Computed values

amorphous In-Ga-Zn oxide (In:Ga:Zn = 1:1:4), Zn atom (bonded to 4 O at 1.92 to 2.03 Å), defect-free, quenched sample 6
functional: r2SCAN with semicore states
remark: such values missed their lab check; a learned potential made the glass
C_Q (e²qQ/h) of ⁶⁷Zn: 18.7 MHz

amorphous HfO2/amorphous SiO2 heterostructure, Hf atom (bonded to 6 O at 1.97 to 2.73 Å; 2.1 Å from the defect's centre; 4.8 Å into the amorphous HfO2 from the other interface) at an O vacancy (charge +1; spin moment 1 μB; 5.5 Å into the amorphous HfO2 from the interface) in a stack
functional: PBEsol ΔSCF on HSE06 geometries
remark: atoms' shifts narrowly missed their lab check; one small model of the interface; the frozen core made Hf's shifts 21% too large in test molecules
initial-state part of the defect-induced Hf 4f BE shift (same atom, with vs. without the defect): 0.23 eV
final-state term of ΔE_B(Hf 4f) relative to the same atom in the defect-free model: -0.35 eV

alpha-germanium, (Sn_Ge + S_Ge) complex, spin state with total moment 1 μB for defect charge +1 and 0 μB for defect charge 0
functional: DD-r2SCAN
remark: it has rearranged away from the named sites; one vibration describes it poorly; such values missed their lab check
effective vibrational energy ħΩ of the charge +1 state along the +1/0 configuration coordinate: 15 meV
Huang–Rhys factor in charge state 0, starting from the geometry of charge state +1: 4.4
effective vibrational energy ħΩ of the charge 0 state along the +1/0 configuration coordinate: 14 meV

Pbcn ZrO2 (101) slab in vacuum (5 cation layers), indices defined for lattice constants 5.0, 5.6, 5.2 Å, nothing adsorbed
functional: r2SCAN+rVV10
remark: not checked against measurements; the Pbcn crystal isn't quite a minimum; it may have no barrier to the lower form; only metastable; the k-mesh can miss a band edge
depth of the bulk conduction band minimum below the higher of the two surface vacuum levels: 1.53 eV
E_vac − E_CBM(bulk) at the face with the lower vacuum level: 1.16 eV

CH3C(CH2)CH3 adsorbed on RuAl(110) exposing both Al and Ru atoms
functional: rev-vdW-DF2
ZPE change on adsorption: -0.01 eV
Bader net charge Q_ads: -0.44 e
adsorbate-induced work function change, one adsorbate per 1.01 nm²: -0.51 eV
harmonic ν_max of the adsorbate: 2997 1/cm

the reaction Rh(CH2CHCHCH2)(Cp)* → Rh(Cp)* + CH2CHCHCH2* on Rh(111) precovered with 5.7 NH per nm², 1.57 nm² cell
functional: optB88-vdW//rev-vdW-DF2
remark: the same calculation in rev-vdW-DF2 missed its lab check on clean surfaces' barriers; the barrier may be too high, as the path starts above the reactants' lowest state; the saddle has no imaginary mode on a rigid slab; DFT didn't follow the whole path; the clean surface's value is doubtful
transition-state energy relative to that on the clean surface, both referenced to the gas phase: 2.04 eV

amorphous InGaZnO_x (In/Ga/Zn molar ratio 2/1/2), O atom (bonded to 2 Ga and 1 Zn; 2.69 Å from the defect) at an O vacancy holding two H (charge 0; as two H on metals; the missing O was bonded to 1 In, 1 Ga and 1 Zn; nearest metals Ga at 1.7 Å, Zn at 2.1 Å, In at 2.2 Å, Zn at 3.4 Å and Ga at 3.5 Å)
functional: r2SCAN
remark: such values missed their lab check; a learned potential made the glass
C_Q(¹⁷O): 3.01 MHz
quadrupolar asymmetry parameter η_Q: 0.42

oxidative-addition intermediate in the homogeneous gas reaction between NiCl2 and N2H4 that produces Ni(NH2)2Cl2, spin triplet, original bonds retained alongside the new ones
functional: ωB97X-D3(BJ)
ΔS(298 K, 1 bar) relative to separated reactants: -140.4 J/(mol K)
q_Hirshfeld (first reactant fragment): -0.42 e
net unpaired spin population on the atoms from the first reactant: 1.83